DFT results

Crystal; Symmetry; Theory; Alloy formation enthalpy from the R-3m parent compounds Cs3Rb2AuBi2 and Cs3Rb2AuSb2 [meV per atom]
Cs3Rb2AuBiSb; No. 160; BEEF-vdW; 0.703